Calculated properties

Crystal; Case; Theory; Remark; Result
reaction W((CH3)3CN)2(N(CH3)2)2* → W((CH3)3CN)2(N(CH3)2)* + N(CH3)2* on Si-terminated tetragonal WSi2(112); -; harmonic transition-state theory on RPBE//rev-vdW-DF2; "the saddle has no imaginary mode on a rigid slab; the surface itself rearranges; the barrier may be too low, as DFT didn't follow the whole path"; "log10(kf/s⁻¹) at 200 °C 11.2; log10(kf/s⁻¹) at 300 °C 11.6; log10(kf/s⁻¹) at 400 °C 11.8; base-10 logarithm of the per-site reverse rate constant in s⁻¹ at 300 °C and unit coverages -2.8; log10 of the reactive sticking probability at 300 °C -12.4"
reaction Mo(CH2CHCH2)Cp(CO)2* + O* → Mo(CH2CHCH2)(CO)2* + cyclo[CH(O)CHCHCHCH]* on Mo(110) precovered with 9.1 O per nm²; 1.75 nm² cell; harmonic transition-state theory on optB88-vdW//rev-vdW-DF2; "the same calculation in rev-vdW-DF2 missed its lab check on clean surfaces' barriers; the layer rearranges into a higher form than its reference, and a lower one may exist; the barrier may be too low, as DFT didn't follow the whole path; only an estimate, as no saddle converged; may be too fast, as any rise to the separated fragments isn't counted"; "log10 of the forward rate constant in site⁻¹ s⁻¹ at 200 °C and unit coverages -21.6; log10 of the forward rate constant in site⁻¹ s⁻¹ at 300 °C and unit coverages -15.3; log10 of the forward rate constant in site⁻¹ s⁻¹ at 400 °C and unit coverages -10.9"
reaction Co(iPr-amd)2* → Co(iPr-amd)* + iPr-amd* on Si-terminated CoSi2(111) precovered with 5.4 Cl per nm²; 1.49 nm² cell, iPr-amd: N,N'-diisopropylacetamidinate; harmonic transition-state theory on rev-vdW-DF2; "this method missed its lab check on clean surfaces' barriers; includes a transfer of charge that depends on the cell, and is probably overstated; a lower path may have been missed; may be too fast, as any rise to the separated fragments isn't counted"; "log10(kf/s⁻¹) at 200 °C -13.3; log10(kf/s⁻¹) at 300 °C -9.1; log10(kf/s⁻¹) at 400 °C -6.1"
the reaction Ir(CH2CH)(acac)* → Ir(CH2CH)* + acac* on Ir(100); acac: acetylacetonate; harmonic transition-state theory on optB88-vdW//rev-vdW-DF2; the same calculation in rev-vdW-DF2 missed its lab check on barriers; "log10(kf/s⁻¹) at 200 °C 5.5; log10(kf/s⁻¹) at 300 °C 7.0; log10(kf/s⁻¹) at 400 °C 8.1; base-10 logarithm of the per-site reverse rate constant in s⁻¹ at 300 °C and unit coverages 7.0"
reaction Ru(C6H6)(chd)* → Ru(cyclo[CH2CHCHCHCHCH])(C6H6)* + H* on Ru(10-15) precovered with 5.9 NH per nm²; 1.69 nm² cell, chd: 1,3-cyclohexadiene; harmonic transition-state theory on rev-vdW-DF2; "this method missed its lab check on clean surfaces' barriers; the layer rearranges into a higher form than its reference, and a lower one may exist; the barrier may be far too high, as the path may not begin at the reactant's lowest pose; the search may have missed a lower arrangement of the layer; DFT didn't follow the whole path; may be too fast, as any rise to the separated fragments isn't counted"; "log10(kf/s⁻¹) at 200 °C 3.2; log10(kf/s⁻¹) at 300 °C 4.8; log10(kf/s⁻¹) at 400 °C 5.9"
conversion of adsorbed CH2CHCH(CH2)O and adsorbed oxygen into adsorbed CH2CCH(CH2)O and adsorbed OH on Rh(100); -; harmonic transition-state theory on r2SCAN+rVV10//rev-vdW-DF2; the same calculation in rev-vdW-DF2 missed its lab check on barriers; "log10 of the forward rate constant in site⁻¹ s⁻¹ at 200 °C and unit coverages -0.5; log10 of the forward rate constant in site⁻¹ s⁻¹ at 300 °C and unit coverages 1.8; log10 of the forward rate constant in site⁻¹ s⁻¹ at 400 °C and unit coverages 3.4; base-10 logarithm of the per-site reverse rate constant in s⁻¹ at 300 °C and unit coverages 2.4"
dissociation of adsorbed CH3C(CH2)OH into adsorbed CH3C(CH)OH and H on Pt(111); -; harmonic transition-state theory on optB88-vdW//rev-vdW-DF2; the same calculation in rev-vdW-DF2 missed its lab check on barriers; "log10(kf/s⁻¹) at 200 °C 5.5; log10(kf/s⁻¹) at 300 °C 6.8; log10(kf/s⁻¹) at 400 °C 7.7; base-10 logarithm of the per-site reverse rate constant in s⁻¹ at 300 °C and unit coverages 6.4; log10 of the reactive sticking probability at 300 °C 0.0"
CH3CH2CH(ads) → CH3CH2C(ads) + H(ads) on Al/Cu-terminated θ-CuAl2(101); -; harmonic transition-state theory on rev-vdW-DF2; this method missed its lab check on barriers; "log10(kf/s⁻¹) at 200 °C 1.8; log10(kf/s⁻¹) at 300 °C 3.7; log10(kf/s⁻¹) at 400 °C 5.1; base-10 logarithm of the per-site reverse rate constant in s⁻¹ at 300 °C and unit coverages 6.6"
reaction Al(CH3CH(CH2)CH3)(dmap)* → Al(CH3CH(CH2)CH3)* + dmap* on Al-terminated Ni2Al3(10-11); dmap: 1-dimethylamino-2-propoxide; harmonic transition-state theory on r2SCAN+rVV10//rev-vdW-DF2; "the same calculation in rev-vdW-DF2 missed its lab check on barriers; DFT didn't follow the whole path"; "log10(kf/s⁻¹) at 200 °C 3.6; log10(kf/s⁻¹) at 300 °C 5.2; log10(kf/s⁻¹) at 400 °C 6.3; base-10 logarithm of the per-site reverse rate constant in s⁻¹ at 300 °C and unit coverages 3.3"
the reaction SiCl3N(C(CH3)(NCH3))(CH3)* → SiCl2N(C(CH3)(NCH3))(CH3)* + Cl* on Ni/Si-terminated NiSi(010) (axes b < a < c); -; harmonic transition-state theory on r2SCAN+rVV10//rev-vdW-DF2; "the same calculation in rev-vdW-DF2 missed its lab check on barriers; a lower, chelated state may have been missed; the saddle is mainly another motion than the bond's breaking"; "log10(kf/s⁻¹) at 200 °C 5.7; log10(kf/s⁻¹) at 300 °C 6.9; log10(kf/s⁻¹) at 400 °C 7.8"
reaction Ta(NH3)Cp(CO)4* → Ta(NH3)Cp(CO)3* + CO* on N-terminated ε-TaN(10-11); -; harmonic transition-state theory on r2SCAN+rVV10//rev-vdW-DF2; the same calculation in rev-vdW-DF2 missed its lab check on barriers; "log10(kf/s⁻¹) at 200 °C 10.9; log10(kf/s⁻¹) at 300 °C 11.2; log10(kf/s⁻¹) at 400 °C 11.4; base-10 logarithm of the per-site reverse rate constant in s⁻¹ at 300 °C and unit coverages -4.4"
reaction Ti(CH3CH(CH3)O)4* → Ti(CH3CH(CH3)O)3(CH3C(CH3)O)* + H* on Si-terminated C54-TiSi2(111); -; harmonic transition-state theory on rev-vdW-DF2; "this method missed its lab check on barriers; DFT didn't follow the whole path"; "log10(kf/s⁻¹) at 200 °C 1.7; log10(kf/s⁻¹) at 300 °C 3.6; log10(kf/s⁻¹) at 400 °C 4.9"